Crystal, Space group, Functional, Result
K3Pu2ZrSe6, C2/m, r2SCAN+rVV10, Se 4p PDOS per atom integrated over occupied states 4.7; occupied Se 4p band center relative to the Fermi level -3.55 eV
orthorhombic SnAuYSeS₂, Cmcm, HSE06, calculated smallest direct gap 1.37 eV; calculated energy gap including spin-orbit interaction 0.85 eV; calculated direct band gap with SOC 1.31 eV